Within r²SCAN+rVV10, the reaction B-N + H2 → B-H + H-N of one molecule with one B-N bond in amorphous SiBCN with 8% H (modelled as Si28B24N54C8H10) (at one 1.46 Å bond picked as typical, with the attacked B bonded to 2 N and 1 C, and the leaving N to 2 B and 1 Si at angles of 113° and 137° to the bond, with the molecule beside it, before it reacts) (remark: the glass is a bond-switching model) is found to have an attacked-B Bader charge of 2.10 e, a QTAIM charge of the leaving N atom of -2.26 e, a Bader charge on the attacking H atom of the molecule of -0.01 e and a transferred-H Bader charge of 0.01 e.
Within DFT-r2SCAN, a Zn atom (bonded to 4 O; to 5 O without the defect; 2.46 Å from the defect) at interstitial H (charge -1; as a hydroxyl; nearest metals Zn at 2.5 Å, In at 2.6 Å, Ga at 2.6 Å, Zn at 2.6 Å and Zn at 2.7 Å) in amorphous oxide with a metal composition of In:Ga:Zn = 2:1:2 (remark: not checked against measurements; a learned potential made the glass; it may ionize in a larger cell; metals trap two of the electrons, and in HSE06 such forms are almost never as stable as charge +1; without the cell's charged background, about 0.2 eV higher per unit of positive charge; with the core hole its sign may differ) is found to have a ΔEB(Zn 1s, initial state) with respect to the pristine-film Zn average of -0.09 eV and a Zn 1s binding energy shift without final-state effects, relative to the same atom in the absence of the defect of -0.05 eV.
Within HSE06 ΔSCF, a Zn atom (bonded to 5 O at 1.96 to 2.25 Å; 2.4 Å into the amorphous InGaZn4O7 from the interface) in a stack of amorphous Al2O3 film on amorphous InGaZn4O7 (remark: atoms' shifts narrowly missed their lab check; one small model of the interface) is found to have a ΔEB(Zn 2p) referenced to the average line position inside the a-InGaZn4O7 layer of -0.28 eV.
the dissociation of adsorbed CH3N into adsorbed CH3 and N on Mo(110) was studied in r²SCAN+rVV10//rev-vdW-DF2 (remark: the same calculation in rev-vdW-DF2 missed its lab check), where its forward barrier Ea,fwd, referenced to the adsorbed reactant equals 1.65 eV.